[PBEsol] supported Ag4 cluster on low-cristobalite SiO2(101) covered with OSiMe3 at 2.4 groups/nm² and OH at 2.4 groups/nm², most stable structure located, not reacted with the substrate (remark: the same calculation in r2SCAN+rVV10 missed its lab check; an atom lies within the surface; may include a change of the surface itself; a cluster changed between flat and heaped in this method; the flat form isn't level): cluster binding energy per atom vs. separated adatoms on the surface (positive = bound) = 1.30 eV, energy cost of splitting off one atom as an isolated adatom = 1.97 eV
[PBEsol] 2-atom Zn nanocluster on the Si(100)-(2×1) surface whose dimer atoms are each terminated by one H, most stable structure located, not reacted with the substrate (remark: the same calculation in r2SCAN+rVV10 missed its lab check): cluster binding energy per atom vs. separated adatoms on the surface (positive = bound) = 0.12 eV, energy cost of splitting off one atom as an isolated adatom = 0.24 eV, formation energy per metal atom (reference: bulk metal) = 1.09 eV, binding energy per atom relative to free atoms (positive = bound) = 0.49 eV
[PBEsol] cluster of 5 Fe atoms on a MoTe2 monolayer, most stable structure located, not reacted with the substrate (remark: the same calculation in r2SCAN+rVV10 missed its lab check; an atom lies within the surface; includes the cost of raising sunken adatoms to the surface): cluster binding energy per atom vs. separated adatoms on the surface (positive = bound) = -0.84 eV
[r2SCAN+rVV10] Re_2 on clean C54 TiSi2(001), most stable structure located, not reacted with the substrate (remark: this method missed its lab check; rests on an intact structure that is metastable against reacting with the surface; the thin slab distorts; the surface is metastable, as it has a lower form): cluster binding energy per atom vs. separated adatoms on the surface (positive = bound) = 0.36 eV, energy cost of splitting off one atom as an isolated adatom = 0.72 eV, formation energy per metal atom (reference: bulk metal) = 1.99 eV, binding energy per atom relative to free atoms (positive = bound) = 5.97 eV
[RPBE] a 2-atom Re cluster on bare RuO2(110), lowest form found, including any reaction with the surface (remark: the same calculation in r2SCAN+rVV10 missed its lab check; it reacts with the surface, and a lower structure may well be missing; the slab's magnetism may be an artefact): cluster binding energy per atom vs. separated adatoms on the surface (positive = bound) = -0.04 eV, formation energy per metal atom (reference: bulk metal) = 0.60 eV, binding energy per atom relative to free atoms (positive = bound) = 6.45 eV